Simulation summary

Crystal & Symmetry & System & Method & Remark & Result & experiment \\
\hline
Ta2VOs & Fm-3m & - & PBE & - & compression modulus 248 GPa & - \\
RuCoNiSi6 & P3m1 & +3.6% [1-100]/[11-20] shear strain & PET-OMat-S (machine-learned potential) & - & elastic strain energy 2.106 meV atom⁻¹; shearing stress (τ) 1.378 GPa & - \\
VNbC2 & P-6m2 & - & LDA & - & density of states N(E) averaged over approximately E_F ± 0.2 eV 0.539 states/eV per atom; average Fermi velocity 3.926 10⁵ m/s & - \\
K2MgF2Cl2 & I4/mmm & - & PET-MAD-S 1.6 (machine-learned potential) & - & compression modulus 28 GPa & - \\
ordered Cd0.5Hg0.5S0.5Te0.5 & P3m1 & [0001] axis strained uniaxially by +0.5% & PBE+D3(BJ) & - & average volume per atom 30.1 A^3/atom & - \\
diamond (carbon) & - & [110] axis strained uniaxially by -1.5% & r²SCAN & without LO-TO splitting & highest phonon wavenumber at q = 0 (without LO–TO splitting) 1363 cm⁻¹ & unstrained C (diamond, Fd-3m): highest zone-centre phonon 1332 cm⁻¹ (single crystal, T2g, Raman) \\
ordered PbZr0.5Ti0.5O3 & P4/mmm & relaxed from Cmmm & PBE & - & formation energy per atom -2.34 eV per atom & - \\
CuAsF4 & Cmmm & at a pressure of 9 GPa & PBE & - & average volume per atom 12.8 A^3/atom & - \\